DFT results

When trigonal titanium molybdenum nitride TiMoN2 (space group #164) is calculated with PBEsol, the Fermi velocity averaged over the Fermi surface is 3.824 10⁵ m/s.